Cs₂AgBiCl₆ double perovskite, -2.25% (001) biaxial strain | HSE06 | effective mass of electrons: 0.37 m_0